Calculated properties

ωB97M-V/C-PCM//B3LYP-D4 run on Al-O cleavage by H3PO4(aq) in a model of Al silicate (cluster: [Al(OH)3-OSi(OH)3]⁻), 3 addl. explicit H2O, 1 M etchant, alt. path (not lowest found), ligand association at the metal first (remark: this method missed its lab check; the metal has fewer neighbors than in many solids, so may react far more easily than its film; the metal may hold too few waters; ωB97M-V's barriers on metals are below measured ones; forms with a further bridge, which can be much lower, were left out) finished: effective activation Gibbs energy at 25 °C (maximum rise above the lowest preceding minimum, reactants included) = 59.0 kJ mol⁻¹
r2SCAN-D4/SMD//B3LYP-D4 run on rupture of the Si–N linkage of Si(NH2)(OH)2–NHSiH3 (a molecular model of silicon nitride) on reaction with the F⁻ ion in water, 3 additional explicit water molecules, 1 M etchant, associative mechanism (remark: this method missed its lab check; ωB97M-V's Si-N barriers are far below those from measured etch rates) finished: effective activation Gibbs energy at 25 °C (maximum rise above the lowest preceding minimum, reactants included) = 54.2 kJ mol⁻¹, log10 of the per-bond transition state theory rate in s⁻¹ at 25 °C in 1 M etchant = 3.3
LC-ωPBE-D3(BJ)/SMD//B3LYP-D4 run on aqueous cleavage of the Si-H bond of Si(SiH3)(PH2)(OH)-H (a cluster model of silicon with phosphorus) by HF, associative alternative to the lowest reaction path identified, at 1 M etchant with 3 more explicit waters (remark: this method missed its lab check; a structure keeps a stray imaginary mode) finished: effective activation Gibbs energy at 25 °C (maximum rise above the lowest preceding minimum, reactants included) = 73.2 kJ mol⁻¹
ωB97M-V/C-PCM//B3LYP-D4 run on cleavage of the Si–C bond in SiF3-CH3, a molecular model of low-k organosilicate glass, by the HF2⁻ ion in water, 1 further explicit water, etchant at 1 mol/L, an alternative to the lowest path found, associative path (remark: this method missed its lab check; with so few waters the separated reactants lie too high, so the etchant seems too reactive) finished: effective activation Gibbs energy at 25 °C (maximum rise above the lowest preceding minimum, reactants included) = 137.8 kJ mol⁻¹